First-principles data

Calculations on an O atom (bonded to 3 In; 2.70 Å from the defect) at interstitial H (charge +1; as a hydroxyl; nearest metals In at 2.6 Å, In at 2.6 Å, Zn at 2.8 Å, In at 2.8 Å and Zn at 3.0 Å) in amorphous InGaZnO4 of low density (4.75 g/cm³) with r2SCAN (remark: such values missed their lab check; a learned potential made the glass) yield a quadrupole coupling C_Q of ¹⁷O of 4.18 MHz and a field-gradient asymmetry η of 0.62.
Calculations on SiO2 (silicon(IV) oxide) (P3121) (α-quartz type, equibiaxial tensile strain in the (11-20) plane, relaxed along the plane normal) with r2SCAN (remark: past the peak, where the crystal may have given way; past the first instability in r2SCAN) yield a strain normal to the plane (at 27% biaxial strain) of -19.2 %.
Calculations on CH2CCC on the (0001) surface of ruthenium with RPBE//rev-vdW-DF2 (remark: the same calculation in rev-vdW-DF2 missed its lab check) yield a formation energy (against CH4(g) and H2(g)) of 5.89 eV.
With PBEsol + SOC + Boltzmann transport, we obtain for pristine (110) surface of CsCl-type OsSi (p(1×1) cell) (remark: the same calculation in r2SCAN missed its lab check on pure metals) a diffuseness 1 - p of electron scattering (share of drift momentum lost, 0 if specular) of 0.386, an added resistivity times thickness per surface of a thick film (averaged over current directions) of 15.46 μΩ cm nm, an added resistivity times thickness per surface of a thick film (current along [001]) of 17.74 μΩ cm nm, an added resistivity times thickness per surface of a thick film (current along [1-10]) of 13.18 μΩ cm nm, a diffuseness 1 - p of electron scattering (share of drift momentum lost, 0 if specular) (before relaxation) of 0.378 and an added resistivity times thickness per surface of a thick film (if it were fully diffuse) of 40.08 μΩ cm nm.
Calculations on CCCCC* dissociation to CCC* + C2* on Si-terminated TiSi2 (C54) (111) with r²SCAN+rVV10//rev-vdW-DF2 (remark: not checked against measurements; the surface itself rearranges) yield a reaction energy (each species adsorbed separately) of 0.62 eV.
With r²SCAN + T-matrix and Boltzmann transport, we obtain for interstitial fluorine (F_i) in Si (elemental silicon) (charge state -1, free-carrier scattering neglected, defect concentration 1 × 10²⁰ cm⁻³) (remark: this method missed its lab check on dopants that give free carriers) a mean phonon-defect scattering rate (1 THz) of 0.043 ns⁻¹, a mean phonon-defect scattering rate (1.5 THz) of 0.27 ns⁻¹, a mean phonon-defect scattering rate (2 THz) of 1.3 ns⁻¹, a mean phonon-defect scattering rate (3 THz) of 170 ns⁻¹, a mean phonon-defect scattering rate (4 THz) of 83 ns⁻¹ and a mean phonon-defect scattering rate (6 THz) of 140 ns⁻¹.
With r²SCAN+rVV10, we obtain for an isolated Al2O3(100) slab of 6 cation layers built from the θ phase (C2/m) (Miller indices referred to a 11.8 × 2.9 × 5.6 Å cell, 2×1 surface cell, 1 H2O adsorbed per 33 Å² cell on each surface) (remark: not checked against measurements; sensitive to the arrangement of H; the k-mesh can miss a band edge) an electron affinity (from the bulk band edge, mean of both faces) of 0.21 eV.
Calculations on the reaction CH3C* + O* → CH2C* + OH* on the Mo(110) surface with RPBE//rev-vdW-DF2 yield an activation barrier from the separately adsorbed reactants of 1.73 eV.
With r²SCAN+rVV10, we obtain for a free-standing (001) film of 6 cation layers cut from antipolar orthorhombic (Pbca) HfO2 (indexed on a 10.0 × 5.2 × 5.0 Å cell, with 5 H2O taken up on each face per 52 Å² cell) (remark: not checked against measurements) a change from the bulk in the spacing between cation layers 1 and 2 (counted from the surface, mean of both faces) of -7.5 %, a change from the bulk in the spacing between cation layers 2 and 3 (counted from the surface, mean of both faces) of 1.4 % and a change from the bulk in the spacing between cation layers 3 and 4 (counted from the surface, mean of both faces) of 0.4 %.
Calculations on the reaction N-H* + SiH2(NEt2)2 → N-SiH2(NEt2)* + HNEt2 (SiH2(NEt2)2 = bis(diethylamino)silane) on non-crystalline Si3N4 with 4.3 surface NH2 and 4.3 surface NH per square nanometer (in-plane cell area 2.33 nm²) with ωB97M-V//r²SCAN+rVV10 (remark: not checked against measurements; its edge-sharing tetrahedra may be unusually reactive; one patch of a glass that a learned potential made; the slab has a lower form) yield a reaction energy (from the separated reactants to the adsorbed products) of -0.97 eV, a reaction energy (from the separated reactants to the separated products) of -0.61 eV and a desorption energy of the gaseous product of 0.36 eV.